Calculated properties

Task: estimate the B2GP-PLYP-D3(BJ)//ωB97X-D3(BJ) result for gaseous Ta(SiCl3)Cl4 (name: tetrachloro(trichlorosilyl)tantalum) (remark: not checked against measurements).
Answer: vertical ionization energy 9.53 eV, adiabatic ionization energy (the cation is rearranged) 8.39 eV, vertical electron affinity 2.16 eV, adiabatic electron affinity (the anion is rearranged) 2.78 eV and anion vertical detachment energy (the anion is rearranged) 3.35 eV

Task: estimate the RPBE result for the Cl_Si substitutional defect at the coincidence-site-lattice interface of Si-terminated CoSi₂(111) with β-phase Si₃N₄(0001) (areal solute density 1/0.49 nm⁻², commensurate 4:1 surface cells, θ = 0°, ε(Si₃N₄) = -1.2%, -1.2%) (remark: not checked against measurements; an idealized interface, with no sites tried inside the Si3N4).
Answer: segregation energy from a substitutional site in bulk CoSi2 (negative if bound) (most stable site) -0.47 eV

Task: estimate the hybrid DFT (HSE06) result for an Ag interstitial in α-quartz O₂Si (#154) (charge +2, spin 1/2, about C2 symmetry, nucleus: Si with 4 O at 1.57 to 1.69 Å, 2.88 Å from the atom with the most spin, mean of 2 alike) (remark: the isotropic part lacks core polarization).
Answer: principal ²⁹Si hyperfine value (smallest in size) 6.23 MHz, principal ²⁹Si hyperfine value (middle in size) 6.64 MHz and principal ²⁹Si hyperfine value (largest in size) 7.49 MHz

Q: What does r2SCAN+rVV10 give for HCl on AlN(0001) where each top Al atom carries either NH₂ (three in four) or NH₃ (one in four) (1.00 intact molecules per nm²) (remark: the slab has an unscreened polarization field; at best metastable, as a reacted form is lower in r2SCAN+rVV10)?
A: The shortest nonbonded distance from adsorbate Cl to surface N is 3.18 Å and the largest change in Cl-H bond length on adsorption is 0.005 Å.

Q: What does ωB97M-V//r2SCAN+rVV10 give for the reaction Ru(dmbd)(CO)2* + H2 → RuH(CO)2(dmbd·H)* on β-Si3N4(0001) with 6.0 OH and 6.0 NH per nm², carrying the product of Ru(dmbd)(CO)3 → Ru(dmbd)(CO)2* + CO (1.50 nm² cell) (remark: not checked against measurements; a lower path may exist; the saddle may be that of another motion; the slab has a lower form)?
A: The activation barrier (from the adsorbed state) is 0.88 eV and the transition-state energy (relative to the separated reactants) is 0.79 eV.

Task: estimate the DFT (r2SCAN) result for a N interstitial in beta-Ga₂O₃ (charge 0, at a 3-fold site of O, C1 symmetry, local vibrational mode: the only one, mainly a stretch of O-N).
Answer: share of the mode's kinetic energy (on the defect's N) 0.52 and share of the mode's kinetic energy (on an O 1.33 Å from the defect's N) 0.48

Task: estimate the r2SCAN+rVV10 result for an isolated Ir adatom on Cu(111) under 1.5% biaxial compressive strain (remark: not checked against measurements).
Answer: hopping diffusion barrier in the easiest direction 0.065 eV

Q: What does ωB97X-D3(BJ) give for the reactant complex of the gas-phase addition MoOF4 + N2H4 → Mo(NH2NH)(OH)F4 (singlet)?
A: The entropy at 298 K and 1 bar relative to the separated reactants is -151.6 J/(mol K) and the total Hirshfeld charge on the first reactant's atoms is -0.28 e.

Q: What does rev-vdW-DF2 give for a 180°-twisted HfSe₂ bilayer with AbC AcB stacking (registry given bottom first, anions in caps) (remark: not checked against measurements)?
A: The electrostatic potential step (vacuum above minus below) is 80.5 mV, the interlayer shear mode of rigid layers is 11.8 cm-1, the interlayer breathing mode of rigid layers is 27.3 cm-1 and the mean electrostatic potential at the upper layer's atoms minus the lower's is 68.3 mV.

Task: estimate the PBE0-D3(BJ)//ωB97X-D3(BJ) result for the gas-phase reaction Si(CH3)3(N(CH3)2) + Si(O)(OSiH3)3 → Si(CH2)(CH3)2(N(CH3)2) + Si(OH)(OSiH3)3 (second reactant: a molecular model of a non-bridging oxygen, which is an Si-O radical; surface modeled: silica) (remark: not checked against measurements).
Answer: reaction enthalpy at 298 K -84.0 kJ/mol

Task: estimate the DFT-PBEsol result for an isolated Al adatom on tetragonal D0_22 Al₃Ta(101) with Al termination (most stable termination, unreconstructed) (remark: not checked against measurements; this ideal face wouldn't be stable in equilibrium).
Answer: effective formation energy (against the bulk, stoichiometric crystal at 300 °C) -0.39 eV

Task: estimate the r2SCAN with HSE06 band edges result for Sr-site Zn in cubic O₃SrTi (dopant-favourable growth limit, (Δμ_Zn, Δμ_Sr) = (-2.18, -6.08) eV with respect to the elements) (remark: not checked against measurements).
Answer: formation energy with Fermi level at valence band top (charge +2) 0.12 eV, formation energy with Fermi level at valence band top (charge 0) 1.46 eV, formation energy with Fermi level at valence band top (charge -1) 5.55 eV, formation energy with Fermi level at valence band top (charge -2) 9.09 eV and formation energy with Fermi level in mid gap 1.46 eV

Task: estimate the rev-vdW-DF2 result for a cluster of 2 Pd atoms on a 1L h-BN sheet (lowest total energy among the structures sampled, no cluster-surface reaction) (remark: the same calculation in r2SCAN+rVV10 missed its lab check).
Answer: binding energy per atom against isolated adatoms (positive if bound) 0.24 eV, energy to detach one atom as an isolated adatom 0.48 eV, energy per atom relative to the bulk metal 2.66 eV and binding energy per atom against free atoms (positive if bound) 1.37 eV

Q: What does hybrid DFT (HSE06) give for a defect pair of a H interstitial and Hf-site Al in monoclinic HfO₂ (#14) (charge -1, spin 1/2, about C1 symmetry, nucleus: Hf with 7 O at 2.05 to 2.36 Å and 1 H at 2.56 Å, with the most spin) (remark: hardly checked against measurements for such a metal; this charge is never the stable one; the orbital term is left out, and may be large; the isotropic part lacks core polarization)?
A: The principal ¹⁷⁷Hf hyperfine value (smallest in size) is -3.95 MHz, the principal ¹⁷⁷Hf hyperfine value (middle in size) is -19.6 MHz and the principal ¹⁷⁷Hf hyperfine value (largest in size) is -28.9 MHz.

Q: What does r2SCAN ΔSCF on r2SCAN+rVV10 geometries give for an I atom (bonded to 3 Zn of the surface) of reacted SiH2I2 (split into H2ISi (on O) and I (on Zn)) on bare amorphous InGaZnO4 (coverage 0.86 per nm²) (remark: not checked against measurements; one small patch, and a learned potential made the glass; other products may be lower)?
A: The core-level I 3d5/2 binding-energy shift (relative to I bonded to Si in gaseous SiH2I2) is -0.06 eV, the initial-state part of the I 3d5/2 shift (relative to I bonded to Si in gaseous SiH2I2) is 1.41 eV and the final-state (screening) part of the I 3d5/2 shift (relative to I bonded to Si in gaseous SiH2I2) is -1.47 eV.

Q: What does HSE06 + Boltzmann transport with a constant relaxation time give for MgCu2-type SrAl2 (Fd-3m) (r2SCAN structure) (remark: the same calculation in r2SCAN missed its lab check on Hall coefficients for a constant mean free path)?
A: The ordinary weak-field Hall coefficient at 295 K (negative if electron-like) is 2.33 ×10⁻¹⁰ m³/C.

Q: What does rev-vdW-DF2 give for the surface reaction Al(CH₂CHCH₂)(C₂H₅)₂_ads → Al(CH₂CHCH₂)(C₂H₅)_ads + C₂H₅_ads at the Al/Ni-terminated (110) surface of NiAl?
A: The Al-C distance in the transition state (breaking bond) is 2.57 Å, the magnitude of the transition state's imaginary frequency (rigid slab) is 77 cm-1, the net Bader charge on the adsorbate in the transition state is -0.29 e and the zero-point correction to the forward barrier is 0.00 eV.

Task: estimate the HISS result for an interstitial C defect in the near-interface region of a SiO₂/4H-SiC(11̄00) stack (3.9 Å into the 4H-SiC from interface 1, bonded to 1 C + 2 Si at charge +2, bonded to 1 C + 3 Si at charge -2, Fermi level at the VBM of 4H-SiC, against graphite) (remark: one site in one model; not checked against measurements).
Answer: formation energy (charge +2) 3.31 eV, formation energy (charge +1) 4.31 eV, formation energy (charge 0) 6.07 eV, formation energy (charge -1) 8.91 eV and formation energy (charge -2) 12.27 eV

Task: estimate the harmonic transition-state theory on optB88-vdW//rev-vdW-DF2 result for the surface reaction SiCl₂OCH₃_ads → CH₃O_ads + SiCl₂_ads on NbSi₂(101̄2), Si termination (remark: the same calculation in rev-vdW-DF2 missed its lab check on barriers).
Answer: log10 of the forward rate constant in s⁻¹ (200 °C) 8.2, log10 of the forward rate constant in s⁻¹ (300 °C) 9.0, log10 of the forward rate constant in s⁻¹ (400 °C) 9.7 and log10 of the backward rate constant in s⁻¹ (300 °C, per site at unit coverages) 9.8

Q: What does ωB97M-V//r2SCAN+rVV10 give for the etch step COF2(g) → COF (on 1 O) + F (on 1 W) (COF2 breaking its C-F bond) on bare m-WO₃(001) surface (cell area 1.08 nm²) (remark: not checked against measurements)?
A: The adsorption energy before reaction (negative if bound) is -0.77 eV and the reaction energy (from the separated reactants to the product) is -0.13 eV.

Task: estimate the DFT (r2SCAN) result for an O atom (bonded to 2 In and 2 Zn at 1.94 to 2.28 Å) in amorphous In-Ga-Zn-O (In:Ga:Zn = 2:1:3) (quenched structure 1, no defects) (remark: such values missed their lab check; a learned potential made the glass).
Answer: quadrupole coupling C_Q of ¹⁷O 1.55 MHz and field-gradient asymmetry η 0.81

Q: What does r2SCAN+rVV10 give for CH₄/Ge(100)-(2×1)-Cl (one Cl bonded to each dimer atom) (0.78 intact molecules per nm²)?
A: The shortest nonbonded distance from adsorbate H to surface Cl is 3.12 Å and the largest change in C-H bond length on adsorption is 0.001 Å.

Q: What does DFT (LDA) give for (In, W) co-doped anatase TiO₂ (2 In_Ti + 1 W_Ti in 8 f.u.) (most stable arrangement identified, P1 cell fully relaxed at 0 GPa, ideal anatase axis convention with a ≤ b) (remark: the same calculation in PBEsol on the r2SCAN+rVV10 structure missed its lab check)?
A: The optical permittivity along a is 5.95, the optical permittivity along b is 5.72 and the optical permittivity along c is 5.50.

Q: What does ωB97M-V/SMD//B3LYP-D4 give for the third transition state in the aqueous cleavage of the Si-N bond of Si(SiH3)(NH2)2-NHSiH3 (a cluster model of silicon-rich nitride) by HF (3 further explicit waters, etchant at 1 mol/L, associative path; at this point: Si-O forms)?
A: The Si-N Wiberg bond order (bond to the leaving group) is 0.74, the intrinsic atomic orbital charge on the central Si is 1.42 e, the intrinsic atomic orbital charge on the leaving N is -1.19 e and the Si-O Wiberg bond order (forming bond) is 0.12.